crystal  case  theory  remark  C_Q(¹⁷O) [MHz]
low-density non-crystalline InGaZnO4 (mass density 4.75 g/cm³)  O atom (bonded to 1 In and 2 Zn at 1.86 to 2.00 Å), quenched, defect-free, sample ID 1  LAK on r2SCAN geometries  such values missed their lab check; a learned potential made the glass  4.21